crystal & space group & system & theory & remark & result \\
\hline
VN & P-6m2 & Cd migration by the vacancy mechanism, on V's site, paired with a vacancy of V & DFT-r2SCAN & a structure wasn't relaxed in its final electronic state & Q$_{Bader}$(Cd), lowest-energy state 0.99 e; magnetic moment of Cd in the lowest-energy state 0.01 μB; relaxation volume in the lowest-energy state 5.8 Å³; closest Cd-N contact in the lowest-energy structure 2.16 Å; closest Cd-V contact in the lowest-energy structure 2.64 Å \\
sphalerite-type cadmium telluride & - & In substituting for Cd neighboring Ag substituting for Cd, charge 0 & DFT-r2SCAN & - & average Bader charge of 2 Cd atoms 6.1 Å from the defect center 0.59 e; Q_Cd (Bader, single atom at r = 6.9 Å from the defect centre) 0.59 e \\